compound  symmetry  system  method  remark  result  observed
Y3C  Immm, #71  substitutional Ca impurity at the Y site (site 1 of 2), substitution level 1/27  r2SCAN  -  DOS near EF (about ±0.4 eV) 1.002 states/eV per atom  -
CdGa2O4  P-42m  Ge substituting for Ga, 1 in 8  HSE06  doubtful: it includes the strain energy of another functional's geometry  substitution energy 1.5 eV  -
HfNbAg  P4/nmm  (100) surface, 5.1 Å film  PBEsol  -  E_surf 2.1 J/m²  -
Ga3PAs2  Pm, #6  neutral Ga on the As site (site 2 of 4), 24-atom supercell, referenced to the pure elements  PET-OMat-S+D3(BJ) (machine-learned potential)  -  defect formation enthalpy ΔHf 1.9 eV  -
PtGeS  Pca21, #29  (100) slab, t_film = 8.8 Å  HSE06  doubtful: it includes the strain energy of another functional's geometry  E_surf 1.2 J/m²  -
CdHgZn2Se4  P-42m, #111  neutral Hg-site vacancy, 32-atom supercell, referenced to the pure elements  LDA  doubtful: it includes the strain energy of another functional's geometry  defect formation enthalpy ΔHf 2.8 eV  -
zinc-blende BeS  F-43m, #216  substitutional Pd impurity at the Be site, substitution level 1/27  HLE16  -  calculated maximum bandgap in the neighbourhood of the Fermi energy 3.180 eV; calculated energy of the lowest unoccupied state relative to the highest occupied state 0.000 eV  undoped BeS (F-43m): band gap = 5.5 eV
Zn4SeS2Te  I-4  -  PBEsol  -  conduction-band effective mass 0.13 m₀  -